Si0.5Ge0.5(100) with all dimers as OH–Si–Ge–H, alternating in orientation along the row, surface Ge atom (bonded to H and 2 Ge, and to C of the adsorbate; 1.4 Å below the adsorbate-free surface's top heavy atom) beside reacted acetic acid (inserted into a surface Ge-Si bond), adsorption density 0.82 nm⁻² / r2SCAN on r2SCAN+rVV10 geometries (remark: one random arrangement of the alloy; other products may be lower) / Bader charge on Ge in the ground state: 0.63 e / Bader charge on core-ionised Ge, counting the hole's positive charge: 0.40 e